First-principles data

r²SCANh run on Ac3CdP3Te (R3m) finished: net magnetization = 0.00 μ_B/atom
r²SCAN run on SrNi7Al8 (R3m) finished: net magnetization = 0.00 μ_B/atom
r²SCAN run on Nb3Ge (P4/mmm) finished: net magnetization = 0.00 μ_B/atom
r²SCAN run on BaB2O4 (R-3c) finished: net magnetization = 0.00 μ_B/atom
r²SCAN+rVV10 run on V19Te16 (Pm) finished: net magnetization = 0.00 μ_B/atom
r²SCAN run on Rb4In2SnTa2O12 (P-3m1) finished: net magnetization = 0.00 μ_B/atom
HSE06 run on AgCuBeGeTe4 (I-4) finished: net magnetization = 0.00 μ_B/atom
r²SCAN+rVV10 run on SbSF (Pna21) finished: net magnetization = 0.00 μ_B/atom
r²SCAN+rVV10 run on Cs2Nd2Se3S (R-3m) (remark: 4f moments left out) finished: net magnetization = 0.00 μ_B/atom
r²SCAN+rVV10 run on Ag7Hg4AlSn3TcTe8Se8 (P1) finished: net magnetization = 0.00 μ_B/atom
r²SCAN run on Sc9B6N4H4 (P3m1) finished: net magnetization = 0.00 μ_B/atom
r²SCAN+U run on GdFe15InSi15O48 (P1) (remark: the magnetic order is undecided) finished: net magnetization = 0.24 μ_B/atom